Computed values

Compound & Space group & System & Theory & Remark & net magnetic moment μ [Bohr magnetons per atom] \\
\hline
Al$_3$Ag$_4$Co & R3m & alternating spin-up and spin-down (0001) planes & N12 & - & 0.00 \\
ZnNi$_3$ & I4/mmm & - & PBEsol & - & 0.26 \\
Al$_6$PtCoRh$_4$ & P4/mmm & - & AM05 & - & 0.01 \\
InAu$_5$Co$_4$ & P4/mmm & - & HSE06 & doubtful: it relaxed to a cell whose proportions differ from the given one's by over 8% & 0.97 \\
Co$_5$Si & Cmmm & same cell size and shape as Co$_5$Ge & BEEF-vdW & - & 1.14 \\
AgUSb$_2$ & P4/nmm & - & LDA & - & 0.60 \\
FeMnGe & Pmmn & external pressure of 6 GPa & PBEsol & - & 1.54 \\
FeAu & P4/mmm & - & WC & - & 1.47 \\
CoMg$_2$PN$_4$ & I$\bar{4}$2m & - & vdW-DF-C09 & - & 0.00 \\
Mn$_2$N & P$\bar{3}$1m & 120° spin configuration & HSE06 & - & 0.00 \\
TiMn2Te6 & C2/m & +1.5% shear strain between [010] and [001] & HSE06 & - & 0.67 \\
Cu$_8$PtCo$_2$ & C2/m & - & PBEsol & - & 0.28 \\
NiVLa$_2$O$_6$ & R$\bar{3}$ & +1% biaxial strain parallel to (0001), zero out-of-plane strain & PBEsol & not the ground state & 0.23 \\
VMnKF$_6$ & P312 & -3% isotropic strain within the (0001) plane & HSE06 & - & 0.78 \\
AuCeOS & Cmme & +5.4% [010]/[001] shear strain & OFR2 & doubtful: the cells may be in different spin or electronic states, so their differences needn't come from the stated change & 0.24 \\
paramontroseite VO2 & Pnma & -2.4% biaxial strain in the (010) plane & PBEsol & - & 0.33 \\